Computed values

Task: estimate the rev-vdW-DF2 result for PbGe4SiN8 in C2/m.
Answer: mean atomic volume 11.0 Å3/atom

Q: What does PBE give for ordered In0.5Ga0.5P0.5As0.5 in R3m?
A: The mean atomic volume is 25.1 Å3/atom.

Q: What does HSE06@PBE give for thortveitite-type Mg2As2O7 (ε_[100] = +2%, uniaxial)?
A: The calculated minimum direct band gap is 4.907 eV.

Task: estimate the PET-OMat-S (machine-learned potential) result for HfAlB4 in Pmmm.
Answer: lowest ω_opt(Γ) (< 0 if imaginary) 134.2 1/cm

Q: What does PET-OMat-S (machine-learned potential) give for VTaO4 in Cmmm (biaxially strained by -0.5% in the (100) plane)?
A: The mean atomic volume is 11.4 Å3/atom.

Q: What does r2SCAN0 give for Sr3HfTi2O9 in P4/mmm (at p = 4 GPa)?
A: The calculated minimum direct band gap is 4.645 eV.

Q: What does HSE06@PBE give for ordered SrHf0.5Zr0.5O3 in P21/c (biaxially strained by +0.8% in the (001) plane)?
A: The calculated band gap E_g is 5.71 eV.

Task: estimate the PET-OMat-S (machine-learned potential) result for ZnZr2NiIn in Cmmm.
Answer: mean atomic volume 18.4 Å3/atom

Q: What does PET-OMAD-S (machine-learned potential) give for MgGePSb in R3m?
A: The c11 is 22.03 GPa, the c12 is 69.50 GPa, the c13 is 38.36 GPa, the c33 is 86.05 GPa and the c44 is 13.15 GPa.

Q: What does SevenNet-0 (machine-learned potential) give for Nb3VO8 in Cmmm (ε_[010] = -2%, uniaxial) (remark: not the ground state)?
A: The energy relative to the unstrained structure is 3.278 meV per atom and the stress along the uniaxial loading direction (positive for tension) is -4.409 GPa.

Task: estimate the HSEsol result for La2CoAlO6 in P4/mmm (remark: doubtful).
Answer: largest atomic spin magnetic moment 0.006 Bohr magnetons

Q: What does PBE give for Sn7Si5 in P3m1?
A: The mean atomic volume is 29.7 Å3/atom.